At the PBE+D3 level, GaAl2P2As (I-4m2, tetragonal) shows an E_form of -0.53 eV/atom.